First-principles data

| formula | space group | system | method | ionization potential [eV] |
|---|---|---|---|---|
| orthorhombic Cu2S2Sr | Pnma | (001) surface plane, top layer SrS, then Cu, from the bulk band edges | hybrid DFT (HSE06) | 3.58 |
| monoclinic MoN4Sr3 | C2/c | (001) surface plane, top layer Sr, then N, from the bulk band edges | DFT (r2SCAN) | 3.14 |
| CuTiF6 | P-1 | (001) surface, ending in half a plane of Cu over 3 F, from the bulk band edges | DFT (r2SCAN) | 8.34 |
| monoclinic Ba2LaO6Ta | P2_1/c | (001) surface plane, top layer O, then 2 Ba, from the bulk band edges | DFT (r2SCAN) | 4.01 |
| KTlO | C2/m | (001) surface, ending in K over O, from the bulk band edges | DFT (r2SCAN) | 2.63 |
| cubic Cu2O4Zn | Fd-3m | (111) surface plane, top layer Zn, then 3 O, from the bulk band edges | DFT (r2SCAN) | 7.26 |
| orthorhombic MoNbO4 | Cmmm | (111) surface plane, top layer 2 O, then NbMo, from the bulk band edges | hybrid DFT (HSE06) | 5.03 |
| orthorhombic silicon diphosphide | Pnma | (001) surface plane, top layer P, then 2 P, from the bulk band edges | r²SCAN+rVV10 | 5.79 |
| Na5Al3F14 | P4/mnc | (100) surface, ending in half a plane of F over 2 Na, from the bulk band edges | hybrid DFT (HSE06) | 8.92 |
| cubic ordered CdTe0.25Se0.75 | P-43m | (110) surface plane, top layer Cd2TeSe, then Cd2Se2, from the bulk band edges | hybrid DFT (HSE06) | 6.14 |
| K2CdSb(SH)S3 | P-1 | (001) surface, ending in H over S, K and Cd, from the bulk band edges | r²SCAN+rVV10 | 5.58 |
| orthorhombic O7Sc3W | C222_1 | (011) surface plane, top layer 0.5 O (out of 3 O), then 3 O and 2 O, from the bulk band edges | r²SCAN+U | 5.63 |
| triclinic LaNiO4 | P-1 | (011) surface plane, top layer O, then LaNi, from the bulk band edges | hybrid DFT (HSE06) | 6.14 |
| cubic F6Ni3O6Sb4 | I-43m | (100) surface plane, top layer a half layer of O2F2, then 2 Sb, from the bulk band edges | r²SCAN+U | 7.18 |
| cubic O4Sc2Zn | Fd-3m | (100) surface plane, top layer a half layer of Zn, then Sc2O4, from the bulk band edges | hybrid DFT (HSE06) | 6.62 |
| skippenite (Bi2Se2Te) | - | (0001) surface plane, top layer Se, then Bi, from the bulk band edges | r²SCAN+rVV10 | 5.79 |
| monoclinic C8H8Br2CoN2S2 | C2/c | (010) surface plane, top layer 2 Br, then 4 H, from the bulk band edges | hybrid DFT (HSE06) | 6.93 |
| monoclinic BaIn2O4 | P2_1/c | (001) surface plane, top layer O, then BaIn2O2, from the bulk band edges | hybrid DFT (HSE06) | 6.19 |
| triclinic Bi2Br7Cs | P-1 | (001) surface plane, top layer Br, then Br and Bi, from the bulk band edges | hybrid DFT (HSE06) | 7.64 |
| monoclinic Cu2GeHgS3Se | Cm | (110) surface plane, top layer a half layer of Hg, then S, from the bulk band edges | hybrid DFT (HSE06) | 5.59 |
| orthorhombic barium magnesium fluoride | Cmc2_1 | (010) surface plane, top layer F, then F and Ba, from the bulk band edges | DFT (r2SCAN) | 8.81 |
| Mn2GeS4 | Pnma | (121) surface, ending in S over 2 S, from the bulk band edges | DFT (r2SCAN) | 5.60 |
| orthorhombic O3PdSr | C222_1 | (111) surface plane, top layer SrO2, then Pd, from the bulk band edges | DFT (r2SCAN) | 5.35 |
| monoclinic CaP4 | P2_1/c | (001) surface plane, top layer a half layer of Ca, then P, from the bulk band edges | DFT (r2SCAN) | 3.56 |
| monoclinic ordered SnSe0.75S0.25 | Pm | (10-1) surface plane, top layer Sn, then Sn and Se, from the bulk band edges | r²SCAN+rVV10 | 4.65 |
| triclinic Hf3O12SnSr4 | P-1 | (100) surface plane, top layer 2 O, then O and Sr2Hf2, from the bulk band edges | DFT (r2SCAN) | 6.42 |
| RbHgSbSe3 | P21/c | (010) surface, ending in half a plane of Sb over 2 Se, from the bulk band edges | r²SCAN+rVV10 | 5.62 |
| monoclinic gallium vanadate | C2/m | (001) surface plane, top layer 2 O, then GaO, from the bulk band edges | hybrid DFT (HSE06) | 8.09 |
| monoclinic InO6Sr2Ta | C2/m | (11-1) surface plane, top layer Sr0.5O0.5 (out of Sr2O2), then O, from the bulk band edges | hybrid DFT (HSE06) | 6.04 |
| KScO2 | R-3m | (10-14) surface, ending in O over KSc, from the bulk band edges | DFT (r2SCAN) | 4.28 |
| trigonal BiCaO6Ru | P-31c | (0001) surface plane, top layer a half layer of Ca, then 3 O, from the bulk band edges | hybrid DFT (HSE06) | 8.31 |
| Sr3CrTi2O9 | P-3m1 | (10-10) surface, ending in half a plane of O over SrTiO, from the bulk band edges | DFT (r2SCAN) | 5.86 |